DFT results

| Compound | Space group | Case | Method | Remark | Result |
|---|---|---|---|---|---|
| MgMn2O8 | - | sheet | PBEsol+U | - | E_vac − E_CBM 6.38 eV |
| hexagonal Ru5Rh (11-20) | P-6m2 | 6.7 Å thick layer | DFT (r2SCAN) | - | average nearest-neighbor distance ⟨d_NN⟩ 2.545 Å; slab thickness d between the centres of the outermost atoms 5.221 Å; shortest interatomic distance 2.487 Å |
| monoclinic NaLaFeWO6 | P21 | Zr-for-La substitution (ZrLa), site fraction 1/4 | DFT (r2SCAN) | - | lattice parameter a 5.438 Å; b lattice parameter 5.524 Å; unit-cell parameter c 7.915 Å; average distance from the impurity site to the 8 nearest atoms 2.322 Å; ΔV/V (per-atom volumes) -1.629 % |
| rhombohedral Na2YAgI6 | R3 | neutral vacant I site (VI) (4-fold site), 30-atom supercell, elemental reference states | SevenNet-l3i5 (machine-learned potential) | - | formation enthalpy 2.13 eV |
| orthorhombic Ti2TaMoAl8 | Pmm2 | Hg-for-Al substitution (HgAl) (site 3 of 8), site fraction 1/16 | BEEF-vdW | doubtful: it includes the strain energy of another functional's geometry | substitution energy 1.93 eV |
| monoclinic Sc3SiSe2 | C2/c | neutral vacant Sc site (VSc) (site 2 of 2), supercell of 36 atoms | hybrid DFT (HSE06) | - | electronic DOS in a window of about ±0.4 eV centered on the Fermi energy 0.190 states/eV per atom |
| NiAs-type NbS (10-10) | - | 16.9 Å thick layer | HSE12s | doubtful: it includes the strain energy of another functional's geometry | surface energy γ 0.82 J m-2 |
| Y4Ge2N | I4/mmm | - | SevenNet-0 (machine-learned potential) | - | lowest ω_opt(Γ) (< 0 if imaginary) -82.29 1/cm |
| triclinic In4Ag3AuAs8 | P-1 | - | DFT-PBEsol | - | ΔH_f -0.01 eV atom⁻¹ |
| Hf2Co4Ga3 | C2/m | (010) surface, 6.4 Å film | PET-OMat-S (machine-learned potential) | - | surface energy γ 1.46 J m-2 |
| cubic Mn4C | Pm-3m | neutral vacant Mn site (VMn) (12-fold site), supercell of 40 atoms | hybrid DFT (HSE06) | - | electronic DOS in a window of about ±0.4 eV centered on the Fermi energy 0.485 states/eV per atom; DOS spin polarization near E_F -50.13 %; total magnetic moment per cell 115.8 Bohr magnetons; largest local spin magnetic moment μ_spin 4.260 Bohr magnetons |
| trigonal ordered Hf0.8Zr0.2Se1.2Te0.8 | P3m1 | neutral vacant Te site (VTe) (site 3 of 4), 45-atom supercell, elemental reference states | HSE06+D3(BJ) | doubtful: it includes the strain energy of another functional's geometry | formation enthalpy 3.18 eV |
| tetragonal Ca3SnSe4 (110) | P4/mmm | 8.8 Å thick layer | HSE03 | - | computed min. direct gap 1.226 eV |
| SnSe2 | - | Bi-for-Se substitution (BiSe) in a sheet, site fraction 1/24 | DFT-PBEsol | doubtful | WF 5.47 eV |
| orthorhombic La2ScPd4Sb3 | C222 | K-for-La substitution (KLa), site fraction 1/6 | DFT (r2SCAN) | - | lattice parameter a 6.339 Å; b lattice parameter 6.344 Å; unit-cell parameter c 11.33 Å; average distance from the impurity site to the 17 nearest atoms 3.586 Å; ΔV/V (per-atom volumes) 0.337 % |
| N5S5Cl | C2/c | I substituting for Cl, 1 in 4 | PET-OMat-S (machine-learned potential) | doubtful: it includes the strain energy of another functional's geometry | substitution energy 0.48 eV |